DFT results

chalcopyrite CuGaSe$_2$ [I$\bar{4}$2d], neutral Ga on the Cu site, supercell of 32 atoms by PBEsol -> mean radial shift ⟨Δr⟩ of the defect's first neighbours (negative if inward) 0.122 angstrom, largest host-atom relaxation distance 0.124 angstrom